DFT results

Q: What does r²SCAN give for PdAgGa2 in P4_2/mnm?
A: The net magnetic moment is 0.00 μB/atom.

Task: estimate the r²SCAN result for Ca4As2Te in I-42d.
Answer: calculated band gap 1.93 eV

Q: What does r2SCAN+rVV10 give for CrSeI in P3m1?
A: The density is 5.54 g/cm³ and the cohesive energy is 3.34 eV/atom.

Q: What does r²SCAN give for TaCoSi2 in Cmcm?
A: The formation energy is -0.52 eV/atom.

Task: estimate the r²SCAN result for Ba5Zr2P3 in P2_1/c.
Answer: volume 42.1 Å³/atom

Task: estimate the r²SCAN result for K2ZnSi in Cmcm.
Answer: shear modulus 10 GPa and Young's modulus 25 GPa

Task: estimate the r2SCAN+rVV10 result for a (010)-oriented CaPbMgSnTe4 surface in Pmmm.
Answer: surface energy 0.38 J/m2

Task: estimate the rev-vdW-DF2 result for Nb2O2BrF5 in P-1.
Answer: exfoliation energy 11.6 meV/Å² and electron affinity of a free layer 6.75 eV